Calculated properties

Cs2 Ge1 Se4 Zn1 (space group C2, monoclinic) by r2SCAN -> total magnetic moment per atom 0.00 μB/atom
Bi2(SO4)2(S2O3) (space group Cc) by r2SCAN -> total magnetic moment per atom 0.00 μB/atom
C5 F2 Y2 Zr4 (space group R-3m, rhombohedral) by r2SCAN+rVV10 -> total magnetic moment per atom 0.00 μB/atom
Ag1 Cd1 Cu1 Ge1 S4 (space group I-4, tetragonal) by HSE06+D3 -> total magnetic moment per atom 0.00 μB/atom
Ca15 Ge1 O20 Zn4 (space group P1, triclinic) by r2SCANh -> total magnetic moment per atom 0.00 μB/atom
MgIn10Se16 (space group P-4m2) by r2SCAN+rVV10 -> total magnetic moment per atom 0.00 μB/atom
Na2 O4 Zn3 (space group C2/c, monoclinic) by r2SCAN -> total magnetic moment per atom 0.00 μB/atom
Cl4 In3 K1 (space group R3m, rhombohedral) by r2SCAN+rVV10 -> total magnetic moment per atom 0.00 μB/atom
K2 S3 Sn1 (space group P-1, triclinic) by r2SCAN+rVV10 -> total magnetic moment per atom 0.00 μB/atom
Ge1 La3 Na1 S3 (space group I4132, cubic) by r2SCAN+rVV10 -> total magnetic moment per atom 0.00 μB/atom
Co1 O6 Ru1 Sr2 (space group P4/mbm, tetragonal) by r2SCAN -> total magnetic moment per atom 0.60 μB/atom
orthorhombic AgAlO2 by r2SCAN+rVV10 -> total magnetic moment per atom 0.00 μB/atom
Pd3 Zn23 (space group R3m, rhombohedral) by r2SCAN -> total magnetic moment per atom 0.00 μB/atom
Bi1 Mg1 O6 Ta1 (space group P42nm, tetragonal) by r2SCAN+rVV10 -> total magnetic moment per atom 0.00 μB/atom
As2 Ge3 Mg2 Te1 (space group P-4m2, tetragonal) by r2SCAN+rVV10 -> total magnetic moment per atom 0.00 μB/atom
B2 Be2 O5 (space group P21, monoclinic) by HSEsol -> total magnetic moment per atom 0.00 μB/atom
NiPdSb2 (space group P-3m1) by r2SCAN+rVV10 -> total magnetic moment per atom 0.00 μB/atom
Ba1 H1 Lu1 O2 (space group P31, trigonal) by r2SCAN -> total magnetic moment per atom 0.00 μB/atom
Ir1 Os3 (space group P63/mmc, hexagonal) by r2SCAN -> total magnetic moment per atom 0.00 μB/atom
Li48MoO22N (space group Pm) by r2SCAN -> total magnetic moment per atom 0.00 μB/atom
Sr2WMoO8 (space group I-4) by r2SCAN -> total magnetic moment per atom 0.00 μB/atom
Bi2 Pt3 Sb1 (space group Cmcm, orthorhombic) by PBEsol -> total magnetic moment per atom 0.00 μB/atom
Sc3CO2 (space group C2/c) by PBEsol -> total magnetic moment per atom 0.00 μB/atom
Ba6 Ge14 O54 Pb1 Si9 (space group Pm, monoclinic) by r2SCAN -> total magnetic moment per atom 0.00 μB/atom